Simulation summary

* baddeleyite-type HfO2, S replacing O next to a Hf vacancy (S_O–V_Hf), charge -1, spin 1/2, on the O site with 3 Hf at a mean 2.08 Å, about C1 symmetry, nucleus: O with 1 S at 1.61 Å and 2 Hf at 2.12 to 2.32 Å, 1.61 Å from the atom with the most spin: HSE06 (remark: this charge is never the stable one) ¹⁷O hyperfine coupling (Axx + Ayy + Azz)/3 -10.4 MHz, electron–nuclear dipolar coupling constant T for ¹⁷O (A∥ = A_iso + 2T) -16.6 MHz, eQV_zz/h at the ¹⁷O nucleus -9.50 MHz, asymmetry parameter η 0.21, atomic spin population (Voronoi partitioning) 0.095 electrons, net s-electron spin within the atom's projector augmented-wave sphere 0.002 electrons
* alpha-Al2O3 (space group R-3c), Hg replacing Al (Hg_Al), charge +2, spin 1/2, about C1 symmetry, nucleus: O with 3 Al at 1.93 to 2.11 Å and 1 Hg at 2.05 Å, 2.68 Å from the atom with the most spin: r2SCAN on HSE06 geometries (remark: in a test radical the isotropic part was over 25% off the all-electron value) ¹⁷O hyperfine coupling (Axx + Ayy + Azz)/3 -12.7 MHz, electron–nuclear dipolar coupling constant T for ¹⁷O (A∥ = A_iso + 2T) -9.13 MHz